Within DFT (r2SCAN), Sn2Ca6P (P-62m) is found to have an ω_p of 1.54 eV, an rms Fermi velocity ⟨v_F²⟩^(1/2) of 2.73 ×10⁵ m/s, an interconnect figure of merit ρλ of 62.1 ×10⁻¹⁶ Ω m², a minimum plasma frequency of 1.39 eV, a highest plasma frequency ω_p in any direction of 1.79 eV and a resistivity–mean free path product along the best axis of 51.7 ×10⁻¹⁶ Ω m². Within DFT (r2SCAN), GaPdSi (F-43m) is found to have an ω_p of 7.44 eV, an rms Fermi velocity ⟨v_F²⟩^(1/2) of 11.1 ×10⁵ m/s and an interconnect figure of merit ρλ of 10.3 ×10⁻¹⁶ Ω m². Within DFT (r2SCAN), RuNiMgSc (F-43m) is found to have an ω_p of 5.55 eV, an rms Fermi velocity ⟨v_F²⟩^(1/2) of 5.57 ×10⁵ m/s and an interconnect figure of merit ρλ of 9.17 ×10⁻¹⁶ Ω m². Within DFT (r2SCAN), AgPd5Ca6 (Cmmm) is found to have an ω_p of 4.39 eV, an rms Fermi velocity ⟨v_F²⟩^(1/2) of 7.61 ×10⁵ m/s, an interconnect figure of merit ρλ of 21.0 ×10⁻¹⁶ Ω m², a minimum plasma frequency of 4.32 eV, a highest plasma frequency ω_p in any direction of 4.48 eV and a resistivity–mean free path product along the best axis of 20.3 ×10⁻¹⁶ Ω m². Nb2MnFe (Fm-3m) was studied in DFT (r2SCAN), where its ω_p equals 4.00 eV, its rms Fermi velocity ⟨v_F²⟩^(1/2) equals 3.74 ×10⁵ m/s and its interconnect figure of merit ρλ equals 13.0 ×10⁻¹⁶ Ω m². Sc2SbS (Pnma) was studied in DFT (r2SCAN), where its ω_p equals 2.25 eV, its rms Fermi velocity ⟨v_F²⟩^(1/2) equals 3.47 ×10⁵ m/s, its interconnect figure of merit ρλ equals 35.0 ×10⁻¹⁶ Ω m², its minimum plasma frequency equals 1.48 eV, its highest plasma frequency ω_p in any direction equals 2.55 eV and its resistivity–mean free path product along the best axis equals 26.3 ×10⁻¹⁶ Ω m². LaZnGaAl2 (I-4m2) was studied in DFT (r2SCAN), where its ω_p equals 3.60 eV, its rms Fermi velocity ⟨v_F²⟩^(1/2) equals 6.77 ×10⁵ m/s, its interconnect figure of merit ρλ equals 27.7 ×10⁻¹⁶ Ω m², its minimum plasma frequency equals 2.67 eV, its highest plasma frequency ω_p in any direction equals 3.99 eV and its resistivity–mean free path product along the best axis equals 23.8 ×10⁻¹⁶ Ω m². MoLa2C2 (P42/mnm) was studied in DFT (r2SCAN), where its ω_p equals 2.27 eV, its rms Fermi velocity ⟨v_F²⟩^(1/2) equals 2.76 ×10⁵ m/s, its interconnect figure of merit ρλ equals 28.8 ×10⁻¹⁶ Ω m², its minimum plasma frequency equals 0.95 eV, its highest plasma frequency ω_p in any direction equals 2.69 eV and its resistivity–mean free path product along the best axis equals 20.7 ×10⁻¹⁶ Ω m². AlGa2V6 (P-1) was studied in DFT (r2SCAN), where its ω_p equals 2.93 eV, its rms Fermi velocity ⟨v_F²⟩^(1/2) equals 2.46 ×10⁵ m/s, its interconnect figure of merit ρλ equals 15.4 ×10⁻¹⁶ Ω m², its minimum plasma frequency equals 2.43 eV, its highest plasma frequency ω_p in any direction equals 3.44 eV and its resistivity–mean free path product along the best axis equals 12.5 ×10⁻¹⁶ Ω m². InAg6O8Cl (Fm-3m) was studied in DFT (r2SCAN), where its ω_p equals 1.83 eV, its rms Fermi velocity ⟨v_F²⟩^(1/2) equals 1.99 ×10⁵ m/s and its interconnect figure of merit ρλ equals 30.8 ×10⁻¹⁶ Ω m². Within DFT (r2SCAN), GaIr2Sc (P4/mmm) is found to have an ω_p of 3.59 eV, an rms Fermi velocity ⟨v_F²⟩^(1/2) of 4.41 ×10⁵ m/s, an interconnect figure of merit ρλ of 22.4 ×10⁻¹⁶ Ω m², a minimum plasma frequency of 1.03 eV, a highest plasma frequency ω_p in any direction of 4.34 eV and a resistivity–mean free path product along the best axis of 15.5 ×10⁻¹⁶ Ω m². Within DFT (r2SCAN), Pt6RhMg (P4/mmm) is found to have an ω_p of 5.55 eV, an rms Fermi velocity ⟨v_F²⟩^(1/2) of 3.92 ×10⁵ m/s, an interconnect figure of merit ρλ of 7.42 ×10⁻¹⁶ Ω m², a minimum plasma frequency of 5.45 eV, a highest plasma frequency ω_p in any direction of 5.60 eV and a resistivity–mean free path product along the best axis of 7.10 ×10⁻¹⁶ Ω m². IrSc3 (Pnma) was studied in DFT (r2SCAN), where its ω_p equals 1.77 eV, its rms Fermi velocity ⟨v_F²⟩^(1/2) equals 2.15 ×10⁵ m/s, its interconnect figure of merit ρλ equals 36.6 ×10⁻¹⁶ Ω m², its minimum plasma frequency equals 1.65 eV, its highest plasma frequency ω_p in any direction equals 1.91 eV and its resistivity–mean free path product along the best axis equals 31.7 ×10⁻¹⁶ Ω m². CrCu3S4 (I-42m) was studied in DFT (r2SCAN), where its ω_p equals 2.02 eV, its rms Fermi velocity ⟨v_F²⟩^(1/2) equals 2.45 ×10⁵ m/s, its interconnect figure of merit ρλ equals 31.5 ×10⁻¹⁶ Ω m², its minimum plasma frequency equals 1.53 eV, its highest plasma frequency ω_p in any direction equals 2.23 eV and its resistivity–mean free path product along the best axis equals 26.5 ×10⁻¹⁶ Ω m². Ga4LaNa (P-6m2) was studied in DFT (r2SCAN), where its ω_p equals 1.10 eV, its rms Fermi velocity ⟨v_F²⟩^(1/2) equals 4.63 ×10⁵ m/s, its interconnect figure of merit ρλ equals 203 ×10⁻¹⁶ Ω m², its minimum plasma frequency equals 1.09 eV, its highest plasma frequency ω_p in any direction equals 1.13 eV and its resistivity–mean free path product along the best axis equals 180 ×10⁻¹⁶ Ω m². Within DFT (r2SCAN), Ni2Rh3Ir (P4/mmm) is found to have an ω_p of 5.94 eV, an rms Fermi velocity ⟨v_F²⟩^(1/2) of 4.17 ×10⁵ m/s, an interconnect figure of merit ρλ of 6.26 ×10⁻¹⁶ Ω m², a minimum plasma frequency of 4.00 eV, a highest plasma frequency ω_p in any direction of 6.70 eV and a resistivity–mean free path product along the best axis of 4.88 ×10⁻¹⁶ Ω m².